| Compound | Symmetry | System | Functional | Average DOS within approximately ±0.4 eV of the Fermi level [states/eV per atom] |
|---|---|---|---|---|
| As2 Li2 Mg3 S1 | P4/mmm, No. 123 | Si_As, 1 out of 8 | GGA-PBE | 0.214 |